## 4H-AlN (P63mc), at 600 K
r2SCAN results
third- to second-order force ratio F3/F2 in percent at classical thermal displacements: 17
percentage contribution of four-phonon processes to the scattering of heat-carrying phonons: 5
percentage contribution of tunneling to thermal conductivity: 1

## MgZnSeS (R3m), at 300 K
r2SCAN results
third- to second-order force ratio F3/F2 in percent at classical thermal displacements: 20
percentage contribution of four-phonon processes to the scattering of heat-carrying phonons: 13
percentage contribution of tunneling to thermal conductivity: 1

## CsErCdTe3 (Cmcm), at 300 K
r²SCAN+rVV10 results
third- to second-order force ratio F3/F2 in percent at classical thermal displacements: 22
percentage contribution of four-phonon processes to the scattering of heat-carrying phonons: 13
percentage contribution of tunneling to thermal conductivity: 7

## CdIn₂GeAs₄ (I-42m), at 300 K
r²SCAN+rVV10 results
third- to second-order force ratio F3/F2 in percent at classical thermal displacements: 18
percentage contribution of four-phonon processes to the scattering of heat-carrying phonons: 16
percentage contribution of tunneling to thermal conductivity: 1